r2SCAN+rVV10//rev-vdW-DF2 gives the reaction Ir(acac)(CO)2* + O* → Ir(acac)(CO)* + CO2* on Ir(111) precovered with 7.4 O per nm² (1.61 nm² cell, acac: acetylacetonate) (remark: the same calculation in rev-vdW-DF2 missed its lab check on clean surfaces' barriers; the barrier may be too low, as DFT didn't follow the whole path) a transition-state energy relative to the separately adsorbed reactants of 1.86 eV.

r2SCAN+rVV10//rev-vdW-DF2 predicts that CH$_{3}$OH* + Cl* → CH$_{3}$O* + HCl* on Rh(211) (5.6 Cl/nm² precoverage) (A = 1.07 nm²) (remark: the same calculation in rev-vdW-DF2 missed its lab check on clean surfaces' barriers; the slab's lower magnetic state isn't used) has a transition-state energy relative to the separately adsorbed reactants of 1.18 eV and an E$_{a}$ of the reverse step, with the products adsorbed apart as the reference of 0.16 eV.